DFT results

Calculations on an O vacancy near the interface of HfO2/SiO2 on Si(001) (model 2) (4.6 Å into the amorphous HfO2 from interface 3, the second interface of SiO2 with HfO2, at a site bonded to 3 Hf) with hybrid DFT (HSE06) (remark: one site in one model; shallow levels aren't counted; a lower structure may be missing) yield a stable charge across the gap of Si of 2 e.
Calculations on one impact of a neutral 50 eV Ar atom on α-quartz SiO2(0001) with 9.7 geminal silanols per nm², after 6.3 exchanges per nm² of OH for F (incident along the normal, on a line that passes 0.42 Å from F at the top and 1.70 Å from H 0.1 Å below the top, slab at 0 K) with r2SCAN molecular dynamics (remark: one trajectory, not a mean) yield a greatest depth of the Ar (below the host's highest atom, negative above it) of 1.09 Å, a closest approach of the projectile to any F atom of 1.37 Å, a closest approach of the projectile to any H atom of 1.78 Å, a closest approach of the projectile to any O atom of 1.97 Å and a closest approach of the projectile to any Si atom of 2.35 Å.
Calculations on the reaction O(surface) + Br2(g) → 2 Br(surface) + 1/2 O2(g) on initially bare rutile SnO2(110), after replacing 1.6 O per nm² by 2 Br each (1.29 nm² cell) with rev-vdW-DF2//r2SCAN+rVV10 (remark: not checked against measurements; sensitive to the slab's thickness) yield a mean reaction energy (from zero up to this coverage) of -0.70 eV.
Calculations on V at the Σ7 (21-30)[0001] symmetric tilt grain boundary in hcp Ru (substituting on the most open Ru site, one solute atom per 0.61 nm²) with DFT (r2SCAN) (remark: this method missed its lab check) yield a segregation energy from a substitutional site in bulk Ru (negative if bound) of -0.22 eV.